Calculations on one additional Cl atom incorporated in an amorphous W2N matrix (in one cell, at the most stable site, with nearby atoms W 2.33, W 2.43, W 2.54, W 2.54, W 2.55 Å away) with r2SCAN meta-GGA (remark: a most stable site has a host atom moved to another place, and a lower one may have been missed; a learned potential made the glass) yield a Bader charge of Cl of -0.74 e, a rough partial volume of Cl of 11.8 Å³ and a largest displacement of a host atom (one of N) of 3.61 Å.

Calculations on an O atom (bonded to 1 Zn at 2.06 Å and 3 In at 2.12 to 2.18 Å; 5.3 Å from the defect's centre; 4.7 Å into the amorphous InGaZnO4 from the other interface) at an O vacancy (charge +2; 6.3 Å into the amorphous InGaZnO4 from the interface) in a stack of a-HfO2/a-InGaZnO4 stack with HSE06 hybrid DFT (remark: one small model of the interface; includes a wider rearrangement of the stack; atoms move off their sites) yield an intrinsic-atomic-orbital (IAO) charge of O (ground state) of -0.93 e.

With r2SCAN+rVV10, we obtain for layered hexagonal phase of Al0.75Sc0.25N with zirconium on 6.25% of the cation sites and a compensating cation-vacancy concentration of 2.08% of those sites, constrained to stay flat (clamped to the wurtzite phase's (0001) plane at +1% biaxial strain, one quasi-random Al32Sc12Zr3N48 cell) a volume per cation site of 21.12 Å³, a c/a ratio of 1.347 and a mean in-plane stress (positive if tensile) of -15.5 GPa.

Calculations on F-43m 3C-SiC with 1.56% Zn occupancy of the Si site (7.6×10²⁰ cm⁻³) (periodic array of neutral dopants, at the undoped r2SCAN lattice, no spin-orbit coupling) with TASK on r2SCAN geometries (remark: not checked against measurements) yield a shift of the conduction band edge on doping (aligned at the host's cores) of 0.079 eV, a spectral weight kept by the conduction band edge of 98 %, a share of the conduction band edge on Zn of 1.2 % and a spin splitting of the conduction band edge (minority minus majority) of 0.005 eV.

With RPBE, we obtain for Cu at the Rh/β-Si3N4 coincidence phase boundary, (111) plane of Rh against (0001) plane of β-Si3N4 (one solute atom per 1.56 nm², matched at 25:3 surface cells, rotated by 30°, Si3N4 strained by 2% and 2%) (remark: the same calculation in r2SCAN missed its lab check; an idealized interface, with no sites tried inside the Si3N4; the fracture surfaces are metastable; includes a transfer of charge that parted faces wouldn't have) a Rice-Wang change in the work of separation per solute atom (negative if embrittling) (solute on the Si3N4 fracture surface) of 0.83 eV.

With r2SCAN+rVV10, we obtain for the reaction AsH2C(CH3)3(g) → AsHC(CH3)3* + H* (dissociative adsorption) at the two atoms of one dimer (bare Ge and bare Ge) on otherwise Cl-covered Ge(001)-2×1 (2.56 nm² cell) a As-Ge distance at the transition state (a bond that the reaction forms) of 2.47 Å, a H-Ge distance at the transition state (a bond that the reaction forms) of 1.91 Å, a As-H distance at the transition state (a bond that the reaction breaks) of 1.74 Å and a lower bound on the transition state's imaginary frequency of 667 cm-1.

Calculations on vacancy-mediated Ag diffusion in Mo3Al (Pm-3n) (on Mo's site, paired with a vacancy of Mo) with RPBE on r2SCAN geometries (remark: the same calculation in r2SCAN missed its lab check; an upper bound) yield an activation energy of diffusion at a fixed vacancy concentration of 2.17 eV.

With PBE0-D3(BJ)//ωB97X-D3(BJ), we obtain for the formation of W(GeH2F)F5 from WF6 and GeH2 via gas-phase insertion (remark: the same calculation in ωB97M-V missed its lab check on activation energies) a transition-state enthalpy at 298 K (relative to the separated reactants, singlet path, step 1 of 2) of 11.7 kJ/mol.

With HSE06 hybrid DFT, we obtain for an O atom (bonded to 1 Zn at 1.94 Å, 1 Ga at 1.99 Å and 1 In at 2.19 Å; 3.1 Å from the defect's centre; 2.7 Å into the amorphous In3GaZn2O8 from the interface) at an O vacancy with added N (charge -1; 0.1 Å into the amorphous In3GaZn2O8 from the interface) in a stack of a-Al2O3/a-In3GaZn2O8 stack (remark: one small model of the interface) an intrinsic-atomic-orbital (IAO) charge of O (ground state) of -0.99 e.

Calculations on gaseous LaCp2(SH)⁻ (doublet, anion of: bis(cyclopentadienyl)(sulfanyl)lanthanum) with ωB97X-D3(BJ) yield a zero-point energy of 4.771 eV.

Calculations on the gas-phase reaction [LaMe3]2 → 2 LaMe3 with a collision-limit estimate on CCSD(T)//PBE0-D3(BJ) (remark: not checked against measurements) yield a log10 of an upper bound on the high-pressure rate constant in s⁻¹ (200 °C) of -5.6, a log10 of an upper bound on the high-pressure rate constant in s⁻¹ (300 °C) of -1.3 and a log10 of an upper bound on the high-pressure rate constant in s⁻¹ (400 °C) of 1.8.

Calculations on B(Be) in bromellite (beryllium oxide) (net spin 1 μB at charge -2 and 0 μB at charge -3, in a metastable form at charge -2) with HSE06 hybrid DFT (remark: one charge is never the lowest (negative U)) yield a mass-weighted displacement ΔQ between the charge states (-2/-3) of 4.16 amu^½ Å and a largest displacement of an atom between the charge states (-2/-3) of 0.73 Å.

With r2SCAN-D4/SMD//B3LYP-D4 with no outer waters, we obtain for the aqueous equilibrium [WO3(OH)]⁻ + C2H6O2 ⇌ [WO2(C2H4O2)(OH)(H2O)]⁻ (ligand, in any protonation state: ethylene glycol) (remark: not checked against measurements, and ωB97M-V/SMD's mean absolute error on binding constants is 9.3 log units) a log10 of the equilibrium constant at 25 °C of 0.1.

With ωB97M-V/SMD//B3LYP-D4, we obtain for Si–O bond cleavage in SiF3-OSi(OH)3 (a cluster model of SiO2) by HF2⁻ in aqueous solution (6 further explicit waters, etchant at 1 mol/L, associative path) (remark: this method missed its lab check; the change with temperature is unreliable) a Gibbs energy barrier at 80 °C (largest rise from the reactants or any minimum reached first, even off the path) of 29.5 kJ/mol and a log10 of the Eyring rate per bond in s⁻¹ (80 °C, 1 mol/L of etchant) of 8.5.

Calculations on an O atom (bonded to 2 In and 1 Ga; 3.81 Å from the defect) at an O vacancy holding one H (charge -1; as H on metal; the missing O was bonded to 1 In and 2 Ga; nearest metals Ga at 1.9 Å, In at 2.0 Å, Ga at 2.5 Å, Zn at 2.7 Å and In at 3.1 Å) in amorphous In-Ga-Zn oxide (In:Ga:Zn = 1:2:1) with r2SCAN meta-GGA (remark: not checked against measurements; a learned potential made the glass; metals trap two of the electrons, and in HSE06 such forms are almost never as stable as charge +1; includes a lasting rearrangement of the glass; without the cell's charged background, about 0.2 eV higher per unit of positive charge; with the core hole its sign may differ) yield an initial-state O 1s binding-energy shift (relative to its element's mean in the defect-free film) of -0.20 eV and an initial-state O 1s binding-energy shift (relative to the same atom without the defect) of -0.04 eV.

With HSE06-D3(BJ)//r2SCAN+rVV10, we obtain for a neutral Ca atom on Ga's site in H-precovered GaN(0001) (H on three top atoms in four, 1.05 nm² cell) (remark: r2SCAN+rVV10 missed its lab check; includes a rearrangement of the surface; its electronic state is in doubt; may include the trapping of the dopant's carrier; the polar slab has an unscreened field) a segregation energy from the fifth atomic layer to the top atomic layer (a threefold site) (negative if favourable) of -1.84 eV and a segregation energy from the fifth atomic layer to the third atomic layer (negative if favourable) of -0.54 eV.